Ga3PAs2 (C2/m, #12) | PBEsol | elastic Debye temperature: 282.0 K
CaMnNiP2 (I-4m2) | LDA | bulk modulus: 113 GPa
Ba2NiH4 (I4/mmm, #139) | HSE06 (remark: doubtful: two programs disagree under PBEsol) | lattice constant c: 14.79 Å
CoTeO3 (Pnma) | r²SCAN (remark: not the ground state) | energy of formation: -1.09 eV per atom
In7P2Sb5 (Cm, #8), neutral In_Sb (site 4 of 5), simulation box of 42 atoms | optB86b-vdW (remark: doubtful: the moment doesn't fit the electron count, so bands are partly filled on this k-mesh) | net spin moment of the cell: 0.545 μB | largest spin moment on one atom: 0.053 μB
Mg3Cd4S6Se (Cm, #8), Cl_S (site 2 of 6), site fraction 1/12 | HSE06 | theoretical widest gap near the Fermi level: 2.261 eV | theoretical gap between filled and empty levels: 0.000 eV
Zr2TiMo3N6 (P312, #149), neutral Vac_N, 36-atom supercell, referenced to the pure elements | r²SCAN (remark: doubtful: the cells may differ in a second way, such as a distortion that only some of them made, so their differences needn't come from the stated change) | defect formation energy: 3.09 eV
Nb4CoRu3Al2 (C2, #5) | PBEsol | energy of formation: -0.18 eV per atom